Calculated properties

We ran LAK on r2SCAN geometries on an In atom (bonded to 5 O at 2.07 to 2.18 Å) in amorphous In-Ga-O with In:Ga = 1:1 (defect-free, melt-quenched sample 7) (remark: such values missed their lab check, which had only other elements; a learned potential made the glass) and found that its quadrupole coupling constant C_Q of ¹¹⁵In is 214 MHz.

When a Zn atom (bonded to 4 O; 2.74 Å from the defect) at interstitial H (charge +1; as a hydroxyl; nearest metals In at 2.6 Å, In at 2.6 Å, In at 2.6 Å, Zn at 2.7 Å and Zn at 3.0 Å) in InGaZnO4 quenched into the amorphous state at 3 K ps⁻¹ is calculated with r²SCAN (remark: not checked against measurements; a learned potential made the glass; without the cell's charged background, about 0.2 eV higher per unit of positive charge; with the core hole its sign may differ), the initial-state Zn 1s core-level shift (CLS) from the mean Zn binding energy in the defect-free film is -0.10 eV and the Zn 1s binding energy shift in the initial-state approximation, relative to the same atom without the defect is 0.12 eV.

When a Si atom (bonded to 2 Cl and Si, and to 2 O of the surface) of intact adsorbed Si2Cl6 on hydroxylated monoclinic ZrO2(-111), with 4.5 bridging OH per nm² (coverage 0.75 per nm²) is calculated with r2SCAN ΔSCF on r2SCAN+rVV10 geometries (remark: not checked against measurements; partly dissociated, with a bond stretched by over 18%; a bond of the surface opens), the Si 2p3/2 core-electron binding energy shift (ΔCEBE) relative to Si bound to 3 Cl and Si in an isolated Si2Cl6 molecule is -2.22 eV, the Si 2p3/2 BE shift due to initial-state effects (ref. Si bound to 3 Cl and Si in Si2Cl6 vapour) is -0.98 eV and the Si 2p3/2 final-state shift vs. Si with 3 Cl and one Si as nearest neighbors in Si2Cl6 vapor is -1.24 eV.

When polar orthorhombic (Pca21) Hf0.5Zr0.5O2 with N on 3.12% of the anion sites and F on 3.12% of the anion sites (stress-free, one quasi-random Hf16Zr16O60N2F2 cell, uniform polarization reversal with oxygen crossing the cation planes, through Pbcm) is calculated with r2SCAN+rVV10, the mean anion displacement between the two polarization states, relative to the cations is 0.707 Å and the average dynamical charge per anion along the switching path is -1.97 e.

When C-on-As defect near the interface of Al2O3 on an As-terminated In0.5Ga0.5As(001) substrate (top interface Al2O3/In0.5Ga0.5As(001) with As termination, no. 1, 3.8 Å on the In0.5Ga0.5As side) is calculated with TASK (remark: one site in one model; shallow levels aren't counted), the stable charge state for E_F from E_V to E_C in In0.5Ga0.5As is -1 e.

When the band of the wag of AsH2 bonded to Si (one mode per cell) at the reacting site after the step AsH3(g) → AsH2* + H* (at the two atoms of one dimer (bare Si and bare Si)) on clean Si0.25Ge0.75(001)-2×1 slab (cell covering 2.5 square nanometres) is calculated with GGA-PBEsol (remark: the product may have lower forms), the ν̃_harm is 558 cm-1.

When Ga on As's site next to Ga on As's site in zinc-blende GaAs [F-43m] (charge -2, atom: As with 4 Ga at 2.40 to 2.46 Å, 3.9 Å from the defect) is calculated with HSE06 ΔSCF on r2SCAN geometries (remark: such values missed their lab check; one k-point can split like atoms by about 0.3 eV), the binding-energy shift of the As 3d photoemission peak from its position in the defect-free material is -0.73 eV.

When the reaction HCOOH* → HCO* + OH* on Ru(0001) precovered with 2.9 PF3 per nm² (1.02 nm² cell) is calculated with RPBE//rev-vdW-DF2, the barrier height from the adsorbed reactant to the transition state is 0.79 eV, the reverse activation barrier from the separately adsorbed products is 0.70 eV and the transition-state energy relative to that on the clean surface, both referenced to the gas phase is 0.21 eV.